First-principles data

[GGA-PBEsol] K₆CSe (space group R-3m): formation energy = 0.2 eV/atom